{"formula": "Ga3O4F", "sg": "No. 147", "case": "(0001) facet", "xc": "r2SCAN+rVV10", "semilocal ionization energy [eV]": 9.29, "χ (semilocal DFT) [eV]": 5.58}
{"formula": "Rb6Mg2O5", "sg": "No. 136", "case": "(001) facet", "xc": "r²SCAN", "semilocal ionization energy [eV]": 1.86, "χ (semilocal DFT) [eV]": -0.15}
{"formula": "ZnNiIn4Al4F30", "sg": "No. 2", "case": "(2-10) facet", "xc": "r2SCAN+rVV10", "semilocal ionization energy [eV]": 10.04, "χ (semilocal DFT) [eV]": 8.89}
{"formula": "KAl5O2N4", "sg": "I-4m2", "case": "(001) surface", "xc": "r2SCAN+rVV10", "semilocal ionization energy [eV]": 0.98, "χ (semilocal DFT) [eV]": -3.37}
{"formula": "LiAl3As2S2", "sg": "Pmc21", "case": "(010) surface, against: water", "xc": "r2SCAN+rVV10", "semilocal ionization energy [eV]": 5.02, "χ (semilocal DFT) [eV]": 2.77}
{"formula": "Cs3Tb2Te2BrCl4", "sg": "No. 59", "case": "(010) facet, against: Si", "xc": "r2SCAN+rVV10", "remark": "4f levels left out", "semilocal ionization energy [eV]": 4.82, "χ (semilocal DFT) [eV]": 2.63}
{"formula": "CsLaTh2O6", "sg": "No. 11", "case": "(010) facet, atoms: as cut", "xc": "r²SCAN", "semilocal ionization energy [eV]": 4.43, "χ (semilocal DFT) [eV]": 0.92}
{"formula": "Ra2CdO3", "sg": "Imm2", "case": "(010) surface, atoms: as cut", "xc": "r2SCAN+rVV10", "semilocal ionization energy [eV]": 3.11, "χ (semilocal DFT) [eV]": 2.00}
{"formula": "WTeO6", "sg": "Pn-3", "case": "(100) surface", "xc": "r2SCAN+U+rVV10", "semilocal ionization energy [eV]": 8.61, "χ (semilocal DFT) [eV]": 6.05}
{"formula": "Cs3TaP8", "sg": "No. 140", "case": "(101) facet", "xc": "r2SCAN+rVV10", "remark": "about 1.0 eV less on a face of like energy", "semilocal ionization energy [eV]": 4.54, "χ (semilocal DFT) [eV]": 3.08}
{"formula": "TlTaWMoSe6", "sg": "No. 174", "case": "(0001) facet", "xc": "r2SCAN+rVV10", "semilocal ionization energy [eV]": 3.76, "χ (semilocal DFT) [eV]": 2.84}
{"formula": "Mg10ZnO10(OH)F", "sg": "R3m", "case": "(0001) surface, against: CdTe", "xc": "r2SCAN+rVV10", "remark": "from the mean of two unlike faces", "semilocal ionization energy [eV]": 7.24, "χ (semilocal DFT) [eV]": 4.06}
{"formula": "Ag2SiS3", "sg": "No. 12", "case": "(11-1) facet", "xc": "r2SCAN+rVV10", "semilocal ionization energy [eV]": 6.04, "χ (semilocal DFT) [eV]": 4.30}
{"formula": "Ca4Ta2O9", "sg": "No. 165", "case": "(0001) facet", "xc": "r²SCAN", "semilocal ionization energy [eV]": 3.89, "χ (semilocal DFT) [eV]": -1.20}
{"formula": "KPb5ScO12", "sg": "No. 12", "case": "(101) facet", "xc": "r2SCAN+rVV10", "semilocal ionization energy [eV]": 6.76, "χ (semilocal DFT) [eV]": 5.58}
{"formula": "Sr4Nd4Ga3AlO16", "sg": "No. 5", "case": "(001) facet, against: CdTe", "xc": "r²SCAN", "remark": "4f levels left out", "semilocal ionization energy [eV]": 4.46, "χ (semilocal DFT) [eV]": 0.38}
{"formula": "Bi3(TeO6)(BO3)", "sg": "No. 173", "case": "(11-20) facet", "xc": "r²SCAN", "semilocal ionization energy [eV]": 6.31, "χ (semilocal DFT) [eV]": 2.98}
{"formula": "Na2ZnSi5", "sg": "No. 122", "case": "(110) facet, atoms: as cut", "xc": "r2SCAN+rVV10", "semilocal ionization energy [eV]": 4.42, "χ (semilocal DFT) [eV]": 3.88}
{"formula": "In3P3Se4S8", "sg": "C2", "case": "(001) surface", "xc": "r2SCAN+rVV10", "semilocal ionization energy [eV]": 6.59, "χ (semilocal DFT) [eV]": 4.31}
{"formula": "AlGe2AsO8", "sg": "No. 15", "case": "(110) facet", "xc": "r2SCAN+rVV10", "semilocal ionization energy [eV]": 8.36, "χ (semilocal DFT) [eV]": 5.47}
{"formula": "Sr2CaONH", "sg": "No. 62", "case": "(001) facet", "xc": "r²SCAN", "semilocal ionization energy [eV]": 2.63, "χ (semilocal DFT) [eV]": 0.17}
{"formula": "Ba6Al2O9", "sg": "No. 87", "case": "(101) facet", "xc": "r2SCAN+rVV10", "semilocal ionization energy [eV]": 4.42, "χ (semilocal DFT) [eV]": 1.52}
{"formula": "alpha-VO(SO4)", "sg": "No. 85", "case": "(001) facet", "xc": "r2SCAN+rVV10", "semilocal ionization energy [eV]": 7.45, "χ (semilocal DFT) [eV]": 5.85}
{"formula": "RbLi2Sc3O6", "sg": "No. 194", "case": "(0001) facet", "xc": "r2SCAN+rVV10", "semilocal ionization energy [eV]": 1.15, "χ (semilocal DFT) [eV]": -2.93}